| crystal | symmetry | functional | elastic constant (C11) [GPa] | elastic constant (C12) [GPa] | elastic constant (C13) [GPa] | elastic constant (C22) [GPa] | elastic constant (C23) [GPa] | elastic constant (C33) [GPa] |
|---|---|---|---|---|---|---|---|---|
| EuPdIn$_2$ | No. 63 | r²SCAN | 108 | 47.9 | 61.7 | 81.7 | 40.4 | 90.7 |